Calculations on Dy2NiPtO6 [P2_1/c, No. 14] with r2SCAN+U (remark: 4f levels left out) yield a calculated band gap of 2.19 eV.